Calculated properties

| Formula | Symmetry | Case | Theory | Result |
|---|---|---|---|---|
| h-BN | P6_3/mmc | under uniaxial strain of -1% in the [11-20] direction | GFN1-xTB (tight binding) | energy difference ΔE with respect to the unstrained lattice 2.255 meV per atom; uniaxial tensile stress (negative in compression) -7.927 GPa |
| Ge4Si | Imma | biaxial ε∥ = -0.75%, (010) plane | GGA-PBEsol | energy difference ΔE with respect to the unstrained lattice 1.351 meV per atom; avg. in-plane stress (+ = tension) -1.288 GPa |